The reaction Ge-O + NH3 → Ge-NH2 + H-O of one molecule with one Ge-O bond in GeO2 in non-crystalline form (at one 1.76 Å bond picked as typical, with the attacked Ge bonded to O at 1.74, O at 1.75, O at 1.76 and O at 1.77 Å, and the leaving O to 2 Ge at an angle of 126° to the bond, in the product) was studied in r²SCAN+rVV10 (remark: a learned potential made the glass; other bonds change too; the attacked bond doesn't fully break), where its Bader charge of the attacked Ge equals 2.50 e, its Bader charge of the leaving O equals -1.29 e, its Bader charge of the molecule's N equals -1.38 e and its Bader charge of the transferred H equals 0.68 e.

Mn on the Si site at the (113) twin boundary in C54 TiSi2 (1 solute atom per 0.72 nm², axes chosen with a < b < c) was studied in PBEsol (remark: not checked against measurements), where its segregation energy from a substitutional site in bulk TiSi2 (negative if bound) (most stable site) equals -2.38 eV.

V_{O}-H_{i} in cuprite Cu2O (q = -1, C2v) was studied in RPBE at r²SCAN's lattice, where its mean distance from H to 2 Cu neighbours (for the defect's H, 72-site cell, one k-point) equals 1.699 Å.

Within B3LYP-D4/C-PCM, the first intermediate in the cleavage of the Si–N bond of the SiCN cluster model Si(CH3)(NH2)2-NHSiH3 by H2PO4⁻ in water (3 further explicit waters, etchant at 1 mol/L, associative path; at this point: adduct) is found to have a Si-N distance (bond to the leaving group) of 1.743 Å, a Si-O distance (new bond) of 1.776 Å and an angle between the new bond and the bond to the leaving group of 88 degrees.